Calculated properties

## CdS (cadmium monosulfide) (space group R3m)
r2SCAN+rVV10 results
gap slope with pressure: 36.4 meV/GPa
computed gap slope with log volume: -2.30 eV
computed least direct gap slope with log volume: -2.30 eV
hydrostatic bulk modulus: 63.1 GPa
experiment: CdS (P63mc): pressure slope of the gap 45 meV/GPa, bulk modulus 62 GPa

## Al3ZnSc3Ge2 (space group P-62m)
DFT-r2SCAN results
nearest neighbours (Zn–Al): 2.58 Å
nearest neighbours (Al–Ge): 2.62 Å
nearest neighbours (Sc–Zn): 2.72 Å